DFT results

| Crystal | Space group | Case | Functional | Remark | Result |
|---|---|---|---|---|---|
| CaMg₂Bi₂ | P3̄m1 | C(Bi), in the growth environment that most promotes this defect | r²SCAN+rVV10 with HSE06 band edges | - | formation energy with Fermi level in mid gap 2.06 eV |
| C-type dysprosium oxide | - | Moᵢ | HSE06 | further charges may be stable; 4f levels left out | transition level above valence band (+3/+2) 2.86 eV; transition level below conduction band (+3/+2) 2.62 eV; transition level above valence band (+2/+1) 3.18 eV; transition level below conduction band (+2/+1) 2.30 eV; transition level above valence band (+1/0) 4.23 eV; transition level below conduction band (+1/0) 1.25 eV |
| BaHgSe₂ | Pmc2₁ | Ba(Hg), Wyckoff 2b, (x, y, z) = (0.5, 0.14, 0.51) | DD-RSH-CAM | - | transition level above valence band (+2/+1) 0.10 eV; transition level below conduction band (+2/+1) 1.80 eV; transition level above valence band (+1/0) 0.33 eV; transition level below conduction band (+1/0) 1.57 eV |
| Zn₃Te₂Se | Cc | v(Zn), 4a (0, 0.08, 0) | r²SCAN+rVV10 with HSE06 band edges | further charges may be stable | transition level above valence band (+2/-1) 0.08 eV; transition level below conduction band (+2/-1) 2.15 eV; transition level above valence band (-1/-2) 0.22 eV; transition level below conduction band (-1/-2) 2.01 eV |
| CsDyCdTe₃(021) | Cmcm | outermost layer a half layer of Dy, subsurface Te, from the bulk band edges | r²SCAN+rVV10 | 4f levels left out | ionization energy 4.05 eV |
| BaCu₄S₃(010) | Cmcm | outermost layer Ba, subsurface 2 S | r²SCAN | - | outer atoms move out from slab middle (Ba) -0.99 Å |
| BaSm2PtO5 | P4/mbm | N on O's site, site 8k at 0.36 0.86 0.26 | r²SCAN with HSE06 band edges | - | unpaired electrons (charge +1) 2; unpaired electrons (charge 0) 1; unpaired electrons (charge -1) 0.00 |
| O3-NaRhO2 | R-3m | Cl on O's site | r²SCAN with HSE06 band edges | further charges may be stable | unpaired electrons (charge +1) 0.00; unpaired electrons (charge 0) 1 |
| Hf₂N₂Se | P6₃/mmc | v(Se) | DD-RSH-CAM | further charges may be stable | transition level above valence band (+2/+1) 1.17 eV; transition level below conduction band (+2/+1) 0.38 eV; transition level above valence band (+1/0) 1.54 eV; transition level below conduction band (+1/0) 0.01 eV |
| Sr₂PdZrO₆ | P2₁/c | oxygen vacancy (v(O)) diffusion, ion charge: -2, path: the easiest | HSE06 on a learned potential's paths | - | migration barrier 0.98 eV |
| o-silicon phosphide | - | Ge(P), 4a (0, 0.0, 0.64) | DD-RSH-CAM | further charges may be stable | transition level above valence band (0/-1) 0.58 eV; transition level below conduction band (0/-1) 1.39 eV |
| GaAl₄P₅(100) | Imm2 | outermost layer GaAl₄P₅, subsurface GaAl₄P₅, from the bulk band edges | HSE06 | - | electron affinity 3.85 eV |
| Ga₂GeS(110) | I4̄2d | outermost layer Ga₂GeS, subsurface Ga₂GeS, from the bulk band edges | HSE06 | - | electron affinity 3.80 eV |
| monoclinic TaS3 | P21/m | neutral S vacancy, site 2e at 0.84 0.25 0.93, S-rich | r²SCAN+rVV10 | - | formation energy 0.80 eV |
| zinc thioaluminate (ZnAl₂S₄) | Fd3̄m | v(Al) | HSE06 | further charges may be stable | transition level above valence band (+3/+2) 0.21 eV; transition level below conduction band (+3/+2) 3.22 eV; transition level above valence band (+2/+1) 0.49 eV; transition level below conduction band (+2/+1) 2.94 eV; transition level above valence band (+1/-1) 1.40 eV; transition level below conduction band (+1/-1) 2.03 eV |
| Sc2O2S | P63/mmc | O vacancy | r²SCAN with HSE06 band edges | further charges may be stable | transition level above valence band (+2/+1) 1.52 eV; transition level below conduction band (+2/+1) 1.66 eV; transition level above valence band (+1/0) 2.08 eV; transition level below conduction band (+1/0) 1.11 eV |